Task: estimate the r2SCAN result for hexagonal Mg3GaO2 in #194.
Answer: net magnetization 0.0 Bohr magnetons per atom

Q: What does r2SCAN give for MnCu3 in Pm-3m?
A: The net magnetization is 0.0 Bohr magnetons per atom.

Task: estimate the r2SCAN result for Zr2TiO3 in P-62m.
Answer: net magnetization 0.0 Bohr magnetons per atom

Task: estimate the r2SCAN result for orthorhombic Hf2TaPt6 in #63.
Answer: net magnetization 0.0 Bohr magnetons per atom

Q: What does r2SCANh give for triclinic Li5Cu3Ti3GeO12 in #2?
A: The net magnetization is 0.0 Bohr magnetons per atom.

Q: What does r2SCAN give for rhombohedral PoTe3O12 in #148?
A: The net magnetization is 0.0 Bohr magnetons per atom.

Q: What does r2SCAN+rVV10 give for cubic MgBe7Te8 in #198?
A: The net magnetization is 0.0 Bohr magnetons per atom.

Task: estimate the HSE06 result for cubic Li4Mg12Al4SiAs12 in #197.
Answer: net magnetization 0.0 Bohr magnetons per atom

Q: What does r2SCAN give for hexagonal Tc2Ru3C in #187?
A: The net magnetization is 0.0 Bohr magnetons per atom.

Q: What does r2SCAN give for rhombohedral Ag2GaAl2 in #166?
A: The net magnetization is 0.0 Bohr magnetons per atom.

Q: What does r2SCAN give for K2Be2Si3O9 in P21/c?
A: The net magnetization is 0.0 Bohr magnetons per atom.

Task: estimate the r2SCAN result for ScTi2N3 in Immm.
Answer: net magnetization 0.0 Bohr magnetons per atom

Q: What does r2SCAN+D4 give for Sb2S3 in R-3m?
A: The net magnetization is 0.0 Bohr magnetons per atom.

Task: estimate the r2SCANh result for monoclinic BaHgSnP2 in #9.
Answer: net magnetization 0.0 Bohr magnetons per atom

Task: estimate the r2SCAN result for orthorhombic NbTcB2 in #38.
Answer: net magnetization 0.0 Bohr magnetons per atom

Q: What does r2SCAN+rVV10 give for cubic Bi4CuNb6Te10 in #217?
A: The net magnetization is 0.0 Bohr magnetons per atom.

Q: What does r2SCANh give for tetragonal Be2ZnAs2 in #113?
A: The net magnetization is 0.0 Bohr magnetons per atom.

Task: estimate the r2SCAN+U result for tetragonal Pb2MnTiO6 in #107.
Answer: net magnetization 0.0 Bohr magnetons per atom

Task: estimate the r2SCAN result for cubic ScPdHg2 in #225.
Answer: net magnetization 0.0 Bohr magnetons per atom

Q: What does vdW-DF3-opt2 give for trigonal Nb4CN2S2 in #164?
A: The net magnetization is 0.0 Bohr magnetons per atom.

Q: What does r2SCAN give for cubic CsCu3Se3 in #223?
A: The net magnetization is 0.0 Bohr magnetons per atom.

Q: What does r2SCAN give for trigonal MoTc3Rh2Si6 in #143?
A: The net magnetization is 0.0 Bohr magnetons per atom.

Task: estimate the r2SCAN result for tetragonal KBa5Ru2H13O in #83.
Answer: net magnetization 0.0 Bohr magnetons per atom

Task: estimate the r2SCAN result for trigonal CaZrSiF2 in #156.
Answer: net magnetization 0.0 Bohr magnetons per atom

Task: estimate the r2SCAN result for orthorhombic MgHfSb2O8 in #65.
Answer: net magnetization 0.0 Bohr magnetons per atom

Q: What does r2SCAN give for tetragonal NdAg2Ge2 in #139 (remark: 4f moments left out)?
A: The net magnetization is 0.0 Bohr magnetons per atom.

Q: What does HSE06 give for orthorhombic KBC5 in #25?
A: The net magnetization is 0.0 Bohr magnetons per atom.

Q: What does r2SCAN+rVV10 give for trigonal Sr9O7 in #164?
A: The net magnetization is 0.0 Bohr magnetons per atom.

Q: What does HSE06 give for triclinic Ga11O15N in #1?
A: The net magnetization is 0.0 Bohr magnetons per atom.

Q: What does vdW-DF-cx give for La4Te3I2 in P-3m1?
A: The net magnetization is 0.0 Bohr magnetons per atom.

Task: estimate the r2SCAN+U result for rhombohedral Pb2CoMnO6 in #146.
Answer: net magnetization 0.6 Bohr magnetons per atom

Q: What does PBEsol give for LiY2AlB8 in Amm2?
A: The net magnetization is 0.0 Bohr magnetons per atom.